Within HSE, LiTmSe2 (R-3m) is found to have a net magnetic moment of 0.50 μB/atom.